Relaxed structures from a DFT study of an O vacancy holding one H in amorphous In-Y oxide (In:Y = 5:1)

They can include metastable forms and reference structures, such as a clean host or a free molecule. Learned potentials proposed many of the starting structures, and made any amorphous part.

A periodic cell (HIn50O89Y10, charge +1), relaxed in r2SCAN:
150
Lattice="12.6513 0 0 0 12.6513 0 0 0 12.6513" pbc="T T T"
In 7.235 10.273 0.006
O 1.2 12.062 0.007
In 4.106 2.369 0.066
In 11.009 5.787 0.147
O 3.082 9.668 0.119
O 6.565 8.07 0.225
O 9.022 9.16 0.209
O 10.063 3.825 0.311
O 8.189 12.087 0.255
In 10.335 12.094 0.312
O 3.617 4.394 0.426
O 6.085 3.059 0.836
In 4.556 8.378 0.908
O 5.423 10.686 0.872
In 7.072 1.102 0.994
In 2.097 5.865 0.957
Y 1.021 9.796 0.966
In 8.313 7.235 1.152
O 11.548 1.036 1.264
O 0.025 5.191 1.31
O 7.54 5.28 1.422
O 1.192 7.683 1.402
O 3.217 0.892 1.486
In 12.078 3.15 1.463
In 10.507 9.332 1.649
O 10.597 7.18 1.669
O 3.958 6.585 1.815
In 1.051 0.381 1.954
Y 5.299 4.672 2.256
O 10.203 11.312 2.267
In 8.698 3.874 2.481
O 1.862 11.146 2.495
O 8.523 1.651 2.557
O 6.027 0.393 2.838
In 12.547 6.975 2.863
O 12.162 9.258 2.903
In 5.588 10.914 2.915
O 0.888 2.523 2.965
O 10.653 3.394 2.987
O 4.875 8.871 2.99
In 10.415 0.731 3.113
O 8.331 8.127 3.056
O 4.041 3.132 3.276
In 4.032 0.999 3.437
O 1.807 5.821 3.397
O 6.87 3.599 3.724
O 12.431 12.639 3.681
In 2.246 3.908 3.86
O 5.53 6.055 4.075
In 6.438 8.042 4.115
Y 3.397 7.241 4.245
O 9.003 5.22 4.33
In 11.491 10.751 4.28
O 4.174 11.488 4.301
Y 7.159 1.568 4.475
In 2.072 11.045 4.545
O 11.525 6.51 4.558
O 6.698 10.2 4.635
In 9.594 7.359 4.695
O 9.766 12.027 4.736
O 2.372 0.659 4.771
O 2.113 8.907 4.889
O 10.861 1.688 5.022
Y 0.394 1.757 5.029
In 10.306 3.736 5.026
In 7.056 5.073 5.245
O 10.182 9.378 5.325
O 7.605 7.183 5.573
In 8.47 10.647 5.618
O 5.309 1.345 5.674
O 2.102 3.202 5.83
O 4.866 8.247 5.841
In 4.829 10.29 5.899
O 0.324 10.928 5.858
O 8.544 2.81 5.981
O 12.087 3.779 6.091
O 7.754 0.037 6.216
O 3.015 6.186 6.284
In 9.729 0.749 6.448
In 3.377 1.565 6.482
Y 11.785 5.995 6.682
In 1.477 9.107 6.919
O 2.929 10.658 6.854
O 9.9 7.182 6.971
O 0.337 1.332 7.356
O 7.108 5.1 7.428
O 12.605 7.806 7.371
In 6.306 0.699 7.534
O 8.329 9.604 7.496
O 10.567 11.741 7.547
In 2.448 4.587 7.552
In 7.805 7.383 7.592
O 5.525 11.268 7.594
O 4.124 3.162 7.744
In 4.175 7.33 7.669
Y 10.738 9.163 7.722
In 0.028 11.914 7.745
H 1.074 1.575 7.958
O 10.376 4.687 8.011
In 8.628 3.464 8.052
In 11.905 3.155 8.171
O 9.99 1.744 8.316
O 0.544 5.257 8.376
O 0.129 10.004 8.521
In 3.525 11.847 8.499
O 5.931 8.187 8.594
O 6.901 2.456 8.713
O 2.531 8.202 8.708
In 5.662 4.243 8.806
In 6.885 10.313 8.818
O 4.012 5.595 8.92
O 1.661 3.048 9.122
O 4.997 0.668 9.22
O 7.65 12.328 9.301
In 9.759 12.388 9.419
In 3.452 2.087 9.543
Y 0.493 7.217 9.624
O 8.303 7.228 9.599
O 10.966 7.814 9.644
In 9.965 5.859 9.784
O 0.267 12.342 9.824
O 10.253 10.377 9.943
O 11.869 2.738 10.199
O 8.892 4.07 10.181
O 3.673 10.914 10.318
In 6.607 1.133 10.526
In 12.331 10.468 10.602
O 4.717 3.312 10.681
In 6.374 7.567 10.667
In 2.964 9.004 10.681
O 7.311 9.573 10.686
In 0.726 4.142 10.778
O 6.19 5.469 10.755
In 9.408 8.656 10.845
O 11.826 5.623 10.884
In 4.001 5.392 11.118
O 0.912 8.876 11.146
O 10.531 0.509 11.198
In 10.047 2.563 11.225
In 0.656 1.019 11.346
O 2.832 1.19 11.321
O 1.919 5.809 11.291
O 4.332 7.554 11.369
O 7.987 2.09 11.775
O 9.176 6.474 11.929
Y 7.551 4.309 12.023
O 5.461 0.633 12.233
O 0.702 2.798 12.44
Y 3.593 11.888 12.422
O 11.587 10.347 12.63

A periodic cell (HIn50O89Y10, charge +1), relaxed in HSE06:
150
Lattice="12.6513 0 0 0 12.6513 0 0 0 12.6513" pbc="T T T"
In 7.247 10.273 0.008
O 1.233 12.068 0.037
In 4.124 2.375 0.058
In 11.021 5.773 0.138
O 3.101 9.669 0.127
O 6.573 8.075 0.225
O 9.034 9.154 0.189
O 10.129 3.807 0.265
O 8.181 12.09 0.269
In 10.327 12.109 0.298
O 3.617 4.388 0.419
O 6.082 3.057 0.856
In 2.098 5.871 0.95
In 4.569 8.372 0.914
O 5.452 10.699 0.893
In 7.072 1.107 1.003
Y 1.049 9.799 0.977
In 8.325 7.231 1.143
O 11.52 1.025 1.291
O 0.039 5.175 1.297
O 7.557 5.269 1.422
O 1.182 7.681 1.402
O 3.218 0.898 1.478
In 12.044 3.138 1.458
O 10.621 7.198 1.628
In 10.546 9.342 1.601
O 3.956 6.581 1.793
In 1.047 0.367 1.969
O 10.181 11.298 2.237
Y 5.284 4.671 2.26
In 8.656 3.885 2.531
O 1.862 11.139 2.514
O 8.515 1.656 2.586
In 12.538 6.966 2.849
O 6.009 0.402 2.857
O 12.159 9.27 2.893
In 5.578 10.915 2.933
O 0.86 2.517 2.969
O 10.625 3.498 2.964
O 4.885 8.868 2.987
In 10.394 0.671 3.111
O 8.314 8.066 3.06
O 4.019 3.143 3.277
In 4.021 1.015 3.412
O 1.813 5.819 3.412
O 12.432 12.615 3.679
O 6.85 3.615 3.755
In 2.219 3.9 3.854
O 5.524 6.064 4.073
In 6.434 8.043 4.115
Y 3.393 7.235 4.281
In 11.507 10.727 4.296
O 4.176 11.471 4.324
O 8.986 5.218 4.391
Y 7.137 1.581 4.492
O 11.519 6.541 4.551
O 6.704 10.196 4.636
In 2.085 11.035 4.554
In 9.581 7.359 4.706
O 9.789 11.999 4.744
O 2.389 0.669 4.753
O 2.121 8.907 4.923
Y 0.392 1.732 5.02
O 10.859 1.68 4.971
In 10.297 3.717 5.01
In 7.035 5.104 5.255
O 10.177 9.376 5.331
O 7.589 7.202 5.591
In 8.472 10.646 5.618
O 5.321 1.352 5.714
O 2.087 3.195 5.821
O 4.858 8.25 5.854
In 4.829 10.283 5.917
O 0.343 10.948 5.861
O 8.563 2.778 5.978
O 12.051 3.777 6.09
O 7.765 0.035 6.209
O 3.04 6.177 6.3
In 9.733 0.76 6.426
In 3.38 1.573 6.475
Y 11.772 6.003 6.672
In 1.475 9.116 6.939
O 2.943 10.648 6.886
O 9.898 7.194 6.969
O 0.331 1.333 7.354
O 7.097 5.085 7.42
O 12.601 7.806 7.377
In 6.321 0.691 7.539
O 8.335 9.612 7.5
O 10.573 11.769 7.549
In 2.448 4.586 7.551
In 7.813 7.392 7.6
O 5.541 11.258 7.604
O 4.111 3.172 7.74
In 4.176 7.33 7.682
Y 10.74 9.154 7.722
In 0.021 11.927 7.755
H 1.072 1.586 7.939
In 8.627 3.464 8.04
O 10.361 4.707 8.011
In 11.884 3.173 8.153
O 9.983 1.751 8.288
O 0.545 5.259 8.334
O 0.115 10.019 8.503
In 3.545 11.852 8.503
O 5.944 8.175 8.596
O 6.905 2.459 8.704
O 2.534 8.198 8.713
In 5.657 4.234 8.798
In 6.903 10.314 8.821
O 4.033 5.596 8.922
O 1.679 3.065 9.146
O 5.011 0.678 9.219
O 7.654 12.33 9.307
In 9.757 12.39 9.405
In 3.459 2.093 9.536
Y 0.492 7.195 9.616
O 8.308 7.227 9.605
O 10.964 7.812 9.652
In 9.968 5.854 9.793
O 0.25 12.329 9.85
O 10.249 10.376 9.938
O 11.851 2.765 10.159
O 8.889 4.074 10.172
O 3.648 10.922 10.323
In 6.615 1.143 10.525
In 12.321 10.444 10.586
O 4.715 3.318 10.669
In 6.368 7.563 10.668
In 2.965 9.01 10.683
O 7.3 9.573 10.688
In 0.714 4.12 10.788
O 6.189 5.473 10.778
In 9.399 8.657 10.827
O 11.836 5.628 10.875
In 4.003 5.391 11.114
O 0.918 8.873 11.118
O 10.477 0.517 11.184
In 10.05 2.569 11.198
O 2.858 1.191 11.318
O 1.922 5.775 11.292
In 0.712 0.988 11.353
O 4.331 7.56 11.359
O 7.977 2.107 11.773
O 9.177 6.446 11.939
Y 7.567 4.317 12.021
O 5.473 0.645 12.231
O 0.653 2.76 12.421
Y 3.615 11.894 12.424
O 11.612 10.377 12.622
